Simulation summary

We ran r2SCAN ΔSCF on underdense amorphous InGaZnO4 of density 4.75 g/cm³ (quenched sample no. 8, free of defects) (remark: such values missed their lab check; a learned potential made the glass) and found that its shift of the mean ΔBE (O 1s − In 3d) from its value in crystalline In2O3 is 0.04 eV, its change in mean [BE(O 1s) − BE(Ga 2p)] vs. crystalline β-Ga2O3 is -0.34 eV and its shift of the mean ΔBE (O 1s − Zn 2p) from its value in crystalline ZnO is -0.46 eV.
We ran r2SCAN+rVV10 on a surface O atom (bonded to Si, and to Mg of the adsorbate; 2.0 Å below the adsorbate-free surface's top heavy atom) beside the adsorbed product of the step O-H* + O-Mg(C5H5)* → (O)2Mg* + CpH (earlier: MgCp2 binds at O-H and loses Cp as CpH) on a-SiO2 with OH coverage of 4.1 nm⁻² (coverage 0.69 × 10¹⁴ cm⁻²) (remark: one small patch, and a learned potential made the glass; the surface is metastable, as it has a lower form; the product may have lower forms) and found that its bonded O–Si distance is 1.59 Å and its bond length between surface O and adsorbate Mg is 1.85 Å.